Compound, Space group, System, Theory, Remark, Lowest optical phonon at the zone centre (negative if imaginary) [cm⁻¹]
Be₄Te₃O, "P4̄3m, #215", -, DFT-PBEsol, -, 97.87
FeSi-type RuGe, -, "+2% uniaxial strain along [111], other dimensions held", BEEF-vdW, -, 112.8
Zr₂TiCu, "P4/mmm, #123", +3% biaxial strain in the (100) plane, SevenNet-0 (machine-learned potential), -, 90.73
Li₂AuH₅, "I4mm, #107", -, DFT-PBEsol, doubtful: two programs disagree under PBEsol, 73.60
LaAu₂ZnGe, "I4̄m2, #119", -, DFT-PBEsol, -, 37.15
Ni₂In₃, "P3̄m1, #164", -1% biaxial strain in the (11-20) plane, DFT-r2SCAN, -, 112.8
Pd4AuSn, C2/m, -, SevenNet-0 (machine-learned potential), -, 65.59
AgScSiSe₄, "I4̄, #82", -, PET-MAD-S 1.6 (machine-learned potential), -, 36.97
Ag2PtPd, P4/mmm, -, MACE-MPA-0 (machine-learned potential), -, 66.14
Pt4AgTiCu4, Pmmm, -3% biaxial strain in the (100) plane, DFT-r2SCAN, -, 46.33
MnNi₃Ga₂, "P3̄m1, #164", "+1.5% biaxial strain in the (0001) plane, other dimensions held", DFT-r2SCAN, -, 80.01
GaSeI, C2/m, on the lattice of AlSeI, HSE06+D3, -, 24.83
Ca₃WO₆, "P2₁/c, #14", "+2.4% biaxial strain in the (100) plane, other dimensions held", PET-OMat-S (machine-learned potential), -, 67.31
Si₅C, "P3m1, #156", -, GFN1-xTB (tight binding), -, 95.04
Ta₅V, "P4/mmm, #123", -1.5% uniaxial strain along [110], DFT-r2SCAN, -, 53.70
RhNi₇, "Fm3̄m, #225", -, DFT-r2SCAN, -, 125.8